{"compound": "a-SiO2 surface at a coverage of 4.1 OH/nm²", "system": "band of the symmetric C-H stretch of CH3 bonded to C (mixed with the symmetric C-H stretch of CH2 bonded to two C; one mode per cell) at the reacting site before the step O-H* + O-Si(nPr)Cl2* → (O)2Si(nPr)Cl* + HCl (earlier: Si(nPr)Cl3 binds at O-H and loses Cl as HCl), 1.5 nm² surface cell", "method": "r2SCAN+rVV10", "remark": "one small patch, and a learned potential made the glass", "mean length of the stretching bonds [Å]": 1.093, "Cartesian force constant between the bond's two atoms (along the bond) [eV/Å²]": 29.8, "share of the named motion in the band [%]": 74}
{"compound": "a-GaZnO (Ga:Zn = 2:1)", "system": "Ga atom (bonded to 4 O; 3.17 Å from the defect) at interstitial H (charge -1; as H on metal; nearest metals Ga at 1.6 Å, Ga at 2.5 Å, Ga at 2.9 Å, Ga at 3.0 Å and Ga at 3.2 Å)", "method": "r²SCAN", "remark": "not checked against measurements; a learned potential made the glass; usually not the lowest form at this charge; without the cell's charged background, about 0.2 eV higher per unit of positive charge; with the core hole its sign may differ", "initial-state Ga 1s binding-energy shift (relative to its element's mean in the defect-free film) [eV]": 0.16, "initial-state Ga 1s binding-energy shift (relative to the same atom without the defect) [eV]": -0.16}
{"compound": "gas-phase ligand exchange Cu(P(CH3)3)(acac) + Al(CH3)3 → Cu(P(CH3)3)(CH3) + Al(acac)(CH3)2", "system": "acac: acetylacetonate", "method": "r2SCAN-D4//ωB97X-D3(BJ)", "remark": "not checked against measurements; a far lower saddle may exist", "activation enthalpy at 298 K (from separated reactants, singlet path) [kJ/mol]": -31.7}
{"compound": "Pca21-phase ZrO2 with strontium on 3.12% of its cation sites, 1.56% of its O sites vacant to compensate and a further 1.56% vacant without compensation", "system": "fully relaxed, one Zr31SrO62 special quasirandom structure (SQS), single-domain, x_1 along the long axis and x_3 along P, with P referenced to fluorite", "method": "HSE", "remark": "not checked against measurements", "piezoelectric constant e33 [C/m²]": -1.35, "piezoelectric constant e31 [C/m²]": -1.58, "piezoelectric constant e32 [C/m²]": -1.66, "piezoelectric constant e15 [C/m²]": -0.26, "piezoelectric constant e24 [C/m²]": 0.61}
{"compound": "a-InGaO (In:Ga = 2:1)", "system": "In atom (with a share of the trapped electrons; neighbours O at 2.17, 2.20, 2.23 and 2.44 Å; nearest metal In at 2.83 Å; 1.68 Å from the defect) at an O vacancy (charge 0; the missing O was bonded to 2 In and 1 Ga; nearest metals In at 1.7 Å, In at 1.9 Å, Ga at 2.0 Å, In at 3.6 Å and In at 3.8 Å)", "method": "r²SCAN", "remark": "a learned potential made the glass", "gain of s electrons in the atom's sphere (relative to the same atom without the defect)": 0.14}
{"compound": "H transfer to the surface (SiH3Cl* → SiH2Cl* + H*) on the Si-terminated TaSi2(10-12) slab with a preadsorbed F layer of 15.7 atoms nm⁻²", "system": "supercell area of 1.53 nm²", "method": "harmonic transition-state theory on rev-vdW-DF2", "remark": "this method missed its lab check on clean surfaces' barriers; the layer has a lower arrangement that the search missed; the surface itself rearranges; counts from the reactant's rearranged layer; the top may be too high, as its layer is in a higher form than the reactant's; the search may have missed a lower arrangement of the layer; may include a further rebuilding of the surface; the saddle is mainly another motion than the bond's breaking", "log10 of the reaction probability per collision from the gas (300 °C, if the layer doesn't block it)": -11.7}
{"compound": "Si3H8* + I* → SiH3SiH2SiH2* + HI* on Si-terminated Mo3Si(110) with an I precoverage of 5.9 per nm²", "system": "supercell area of 1.35 nm²", "method": "r2SCAN+rVV10//rev-vdW-DF2", "remark": "the same calculation in rev-vdW-DF2 missed its lab check on clean surfaces' barriers; it may split as it lands; the layer rearranges into a higher form than its reference, and a lower one may exist", "activation barrier from the separately adsorbed reactants [eV]": 2.08}
{"compound": "the reaction MoH2(Cp)* → MoH(Cp)* + H* on Si-terminated Mo5Si3(110)", "method": "r2SCAN+rVV10//rev-vdW-DF2", "remark": "the same calculation in rev-vdW-DF2 missed its lab check", "activation barrier from the adsorbed reactant [eV]": 0.03}
{"compound": "baddeleyite-type hafnia", "system": "W_Hf-V_O pair, charge 0, spin 1, on the O site with 4 Hf at a mean 2.20 Å, about C1 symmetry, nucleus: O with 2 Hf at 2.04 to 2.10 Å and 1 W at 2.06 Å, 2.06 Å from the atom with the most spin", "method": "r2SCAN on HSE06 geometries", "quadrupole coupling eQVzz/h of ¹⁷O [MHz]": -2.51, "net spin on the atom (in its Voronoi cell) [electrons]": 0.097}
{"compound": "ordered Hf0.5Zr0.5O2", "space_group": "Pc", "system": "Al_Zr-Ga_Hf pair, polar orthorhombic phase, Hf and Zr in alternate (001) planes, charge -1, spin 1/2, about C1 symmetry, nucleus: Zr with 7 O at 2.01 to 2.42 Å, 2.42 Å from the atom with the most spin", "method": "DD-PBE0 on HSE06 geometries", "remark": "this charge is never the stable one; the isotropic part lacks core polarization", "axial ⁹¹Zr hyperfine coupling b (A∥ = a + 2b) [MHz]": 0.25}
{"compound": "cubic diamond (carbon)", "system": "Zn_C, charge -1, spin 1/2, about C3v symmetry, nucleus: C with 4 C at 1.53 to 1.55 Å, 2.35 Å from the atom with the most spin, mean of 3 alike", "method": "r2SCAN on HSE06 geometries", "remark": "in a test radical the isotropic part was over 25% off the all-electron value", "isotropic ¹³C hyperfine coupling a [MHz]": 31.1, "axial ¹³C hyperfine coupling b (A∥ = a + 2b) [MHz]": 4.90}
{"compound": "OH-terminated α-Al2O3(0001) with 15.3 bridging OH nm⁻²", "system": "band of the O-H stretch of hydrogen-bonded OH bonded to two Al (2 modes per cell) at the reacting site before the step O-H* + RuCp2 → O-Ru(C5H5)* + CpH, 1.4 nm² surface cell", "method": "rev-vdW-DF2", "remark": "such values missed their lab check in r2SCAN+rVV10", "harmonic wavenumber (intensity-weighted mean) [cm-1]": 3428}
{"compound": "fifth transition state in the aqueous cleavage of the Si-N bond of Si(OSiH3)(NH2)2-NHSiH3 (a cluster model of silicon oxynitride) by water (helped by NH3)", "system": "3 further explicit waters, etchant at 1 mol/L, associative path; at this point: H transfer", "method": "B3LYP-D4/C-PCM", "Si-N distance (bond to the leaving group) [Å]": 1.979, "magnitude of the imaginary frequency [cm-1]": 571}
{"compound": "cyclo[CCHCHCH(O)CHCH]_ad + O_ad → cyclo[CCCHCH(O)CHCH]_ad + OH_ad on the (100) surface of Ir", "method": "RPBE//rev-vdW-DF2", "remark": "the barrier may be too low, as DFT didn't follow the whole path", "activation barrier from the separately adsorbed reactants [eV]": 1.38}
{"compound": "β-phase Si3N4(10-10) with 4.5 NH2 and 4.5 NH per square nanometre and ZrCl4 adsorbed on it", "system": "non-dissociative adsorption, θ = 0.76 nm⁻²", "method": "r2SCAN+rVV10", "shortest bond from adsorbate Zr to surface N [Å]": 2.33, "shortest hydrogen bond (N-H···Cl, from the surface's H to the acceptor) [Å]": 2.39, "largest change in Zr-Cl bond length on adsorption [Å]": 0.154}
{"compound": "zinc-blende SiGe", "space_group": "F-43m", "system": "interstitial Zn, an ordered alloy, charge +1, spin 1/2, about Td symmetry, nucleus: Ge with 4 Si at 2.40 to 2.41 Å, 4.9 Å from the atom with the most spin, mean of 4 alike", "method": "PBEsol on HSE06 geometries", "remark": "another electronic state than HSE06's; not a gapped ground state in this method; the isotropic part lacks core polarization", "isotropic ⁷³Ge hyperfine coupling a [MHz]": 0.13, "axial ⁷³Ge hyperfine coupling b (A∥ = a + 2b) [MHz]": 0.00}
{"compound": "Mo (molybdenum)", "space_group": "Im-3m", "system": "Mo-site Pt at an edge dislocation with b ∥ ⟨100⟩, b = ⟨100⟩, line direction ⟨011⟩, slip plane (011), defect spacing of 8.9 Å along the line", "method": "GGA-PBEsol", "distance from Pt to its nearest atom (in the bulk) [Å]": 2.76, "Löwdin charge of Pt (in the bulk) [e]": 0.33}
{"compound": "CH3CCH3* → CH3CCH2* + H* on the Al-terminated NiAl(100) surface", "method": "RPBE//rev-vdW-DF2", "remark": "not checked against measurements", "reaction energy (each species adsorbed separately) [eV]": -0.19}
{"compound": "monoclinic zirconium dioxide", "system": "Pb_Zr, N↑ − N↓ equivalent to 1 μB at q = +1 and 0 μB at q = 0", "method": "DD-r2SCAN + one-dimensional multiphonon theory with HSE06 coupling", "remark": "the host also self-traps holes; from an extrapolated curve; near or past the s-wave limit, so it only shows fast capture; such values missed their lab check badly, and real capture can be far faster", "direct multiphonon capture cross-section at 300 K (hole capture at charge 0) [cm²]": 2.2e-14}
{"compound": "CdSe (cadmium selenide)", "space_group": "P63mc", "system": "wurtzite phase, under uniaxial tensile stress in the [2-1-10] direction", "method": "RPBE", "true tensile stress (at 30% tensile strain) [GPa]": 4.97}
{"compound": "zinc-blende GaSb", "space_group": "F-43m", "system": "Re on Ga's site", "method": "DD-RSH-CAM", "remark": "an unsure finite-size correction; unreliable, as a larger cell changes the relaxation energy greatly", "relaxation energy (hole capture at charge -1) [eV]": 0.22, "mean phonon energy (hole capture at charge -1) [meV]": 16}
{"compound": "amorphous Si2N2O with 1.7 NH2, 3.4 OH and 3.4 NH per nm²", "system": "etch step (*N)(*O)2Si(OH) + H2O(g) + H2O(g) → (*N)(*O)Si(OH)2 + *OH + H2O(g) (H2O breaking the Si-O back bond, with a second H2O as the proton's relay), at the Si that starts bonded to O at 1.62, O at 1.63, O at 1.63 and N at 1.71 Å, whose 1.63 Å bond breaks, 1.18 nm² cell", "method": "transition-state theory on HSE06-D3(BJ)//r2SCAN+rVV10", "remark": "r2SCAN+rVV10 missed its lab check on barriers; its edge-sharing tetrahedra may be unusually reactive; one patch of a glass that a learned potential made; one site of one small amorphous model; the products lie above the transition state; the surface is metastable, as it has a lower form", "log10 of the rate constant of crossing the barrier in s⁻¹ (from the adsorbed state, 25 °C)": -8.7, "log10 of the rate constant of crossing the barrier in s⁻¹ (from the adsorbed state, 250 °C)": -0.3, "log10 of the rate constant of crossing the barrier in s⁻¹ (from the adsorbed state, 600 °C)": 4.2}
{"compound": "AlH(CH3)2* → AlH(CH3)* + CH3* on PF3-precovered (3.0 nm⁻²) Al/Rh-terminated RhAl(110)", "system": "supercell area of 1.01 nm²", "method": "RPBE//rev-vdW-DF2", "remark": "the layer rearranges into a higher form than its reference, and a lower one may exist; the clean surface's value is doubtful", "energy of the transition state less that on the clean surface, both relative to the gas [eV]": 0.70}
{"compound": "CdTe (cadmium telluride)", "system": "Ag_Cd-H_i pair, charge 0, C3v symmetry, local vibrational mode: the 2nd highest of 2, a bend or wag of H across its bonds to Te and Ag, 2-fold degenerate", "method": "RPBE at r2SCAN's lattice", "harmonic wavenumber (64-site cell, one k-point) [cm-1]": 380}
{"compound": "4H-silicon carbide", "system": "N_C-P_Si pair, 4H polytype, charge 0, Cs symmetry, local vibrational mode: the 3rd highest of 3, mostly of atoms other than the defect's P and N, in a phonon gap", "method": "HSE06 at r2SCAN's lattice", "remark": "its lab check passed, but had no case like this", "harmonic wavenumber [cm-1]": 687}
{"compound": "AlN (aluminum nitride)", "system": "Sc_Al-Zr_Al pair, defect charge of +1", "method": "r²SCAN", "remark": "such values missed their lab check, which had only other elements", "initial-state Al 2p binding-energy shift from the perfect crystal (one atom 2.7 Å from the defect's centre) [eV]": 0.45, "initial-state Al 2p binding-energy shift from the perfect crystal (one atom 2.8 Å from the defect's centre) [eV]": 0.46, "initial-state Al 2p binding-energy shift from the perfect crystal (one atom 3.7 Å from the defect's centre) [eV]": 0.61, "initial-state Al 2p binding-energy shift from the perfect crystal (one atom 4.1 Å from the defect's centre) [eV]": 0.24, "initial-state Al 2p binding-energy shift from the perfect crystal (mean over 2 atoms 4.4 Å from the defect's centre) [eV]": 0.34, "initial-state Al 2p binding-energy shift from the perfect crystal (one atom 6.1 Å from the defect's centre) [eV]": 0.57}
{"compound": "zinc-blende boron phosphide", "space_group": "F-43m", "system": "Au_i", "method": "HSE", "remark": "a lower state may be missing; a charge may not be stable; this method missed its lab check on levels", "zero phonon line (hole capture at charge 0) [eV]": 1.45, "relaxation energy (hole capture at charge 0) [eV]": 0.40, "mean phonon energy (hole capture at charge 0) [meV]": 30, "lower bound on the Huang Rhys factor (hole capture at charge 0)": 13.3, "classical barrier to nonradiative capture (hole capture at charge 0) [eV]": 0.70, "emission peak if radiative (hole capture at charge 0) [eV]": 1.05}
{"compound": "6-cation-layer unsupported (101) slab of anatase TiO2 (space group I41/amd)", "system": "2x1 cell, bare film, Sr-doped at 1 Ti sites with 1 O vacancy, cell area 39 Å², dopants in the 2nd cation layer", "method": "r2SCAN+rVV10", "remark": "not checked against measurements", "mean change on doping in the bond vectors of cation layer 1 (counted from the face near the dopants) [Å]": 1.08, "mean change on doping in the bond vectors of cation layer 2 (counted from the face near the dopants) [Å]": 0.73, "mean change on doping in the bond vectors of cation layer 3 (counted from the face near the dopants) [Å]": 0.06, "mean change on doping in the bond vectors of cation layer 4 (counted from the face near the dopants) [Å]": 0.01, "mean change on doping in the bond vectors of cation layer 5 (counted from the face near the dopants) [Å]": 0.01, "mean change on doping in the bond vectors of cation layer 6 (counted from the face near the dopants) [Å]": 0.00}
{"compound": "H_i in amorphous InGaZnO4 with a low mass density of 5.53 g/cm³", "system": "electron chemical potential at the CBM, 32 sampled sites that can bind excess electrons", "method": "HISS", "remark": "a learned potential made the glass", "share of sites whose stable charge is -1 [%]": 9}
{"compound": "Mo2C (dimolybdenum carbide)", "space_group": "Pbcn", "system": "Ga_Mo", "method": "r²SCAN", "remark": "not checked against measurements", "solution energy (against bulk Ga and bulk Mo) [eV]": 1.74}
{"compound": "SiF4 adsorption complex on clean Ta(110)", "system": "non-dissociative adsorption, θ = 0.81 nm⁻²", "method": "r2SCAN+rVV10", "remark": "at best metastable, as a reacted form is lower in r2SCAN+rVV10", "net Bader charge on the adsorbate [e]": -1.27, "work function change on adsorption [eV]": 0.19}
{"compound": "ordinary bond between two As atoms in the near-interface region of Al2O3 on (001)-oriented, As-terminated GaAs", "system": "1.5 Å into the GaAs from interface 2, the lower As-terminated (001) face of GaAs against Al2O3, at a site bonded to 1 Al + 1 As + 2 Ga, Fermi level at the VBM of GaAs", "method": "HISS", "remark": "one site in one model; a lower state of another sort isn't counted; not checked against measurements", "formation energy from the neutral site as built (charge 0) [eV]": 0.00}